Computed values

the Σ19 (532)[-111] symmetric tilt grain boundary in fcc Al
functional: PBEsol + Landauer transport
remark: the same calculation in r2SCAN missed its lab check
specific resistance: 0.313 fΩ m²
mean electron reflection probability: 31.8 %
Landauer conductance per area: 1.015 ×10¹⁵ S/m²